{"compound": "slab model of the tetragonal HfO2 (101) surface (P42/nmc, free-standing, 5 cation layers)", "system": "indexed using lattice constants 3.6 × 3.6 × 5.2 Å, double-sided O adsorption as peroxo species, +1 O per face per lateral cell of 45 Å²", "method": "one-shot HSE06 on r2SCAN+rVV10 orbitals and geometries", "remark": "not checked against measurements; the k-mesh can miss a band edge", "ionisation energy (mean of both faces) [eV]": 7.77, "electron affinity (mean of both faces) [eV]": 2.67, "calculated band gap (counting any surface states) [eV]": 5.10}
{"compound": "a free-standing (011) film of 6 cation layers cut from polar orthorhombic (Pca21) Hf0.5Zr0.5O2", "system": "polar axis c, Hf and Zr in alternate planes, with 1 × (OH⁻ added on the positive face and H⁺ added on the negative face) per 37 Å² cell", "method": "r2SCAN+rVV10", "remark": "the same calculation in HSE06 missed its lab check; sensitive to the arrangement of H; the k-mesh can miss a band edge", "ionisation energy (from the bulk band edge, polarization's positive face) [eV]": 7.29, "ionisation energy (from the bulk band edge, polarization's negative face) [eV]": 6.19}
{"compound": "a free-standing (100) film of 6 cation layers cut from monoclinic (P21/c) ZrO2", "system": "with 4 H2O taken up on each face per 28 Å² cell", "method": "r2SCAN+rVV10", "remark": "the same calculation in HSE06 missed its lab check; some molecules are loosely bound and turn easily; sensitive to the arrangement of H; the k-mesh can miss a band edge", "ionisation energy (from the bulk band edge, face with the higher vacuum level) [eV]": 7.77, "ionisation energy (from the bulk band edge, face with the lower vacuum level) [eV]": 7.68}